First-principles data

Ag2ZnCl4 (silver zinc chloride) (space group I-4, tetragonal), Se substituting for Cl, 12.5% Se by r2SCAN+D3(BJ) → total magnetic moment per cell 1 μB